First-principles data

With r2SCAN, we obtain for Zr₂Zn (space group I4/mcm, tetragonal) an abs(CQ) for Zn of 12.8 MHz and a highest zero-field quadrupole resonance frequency of the Zn nuclei of 3.83 MHz.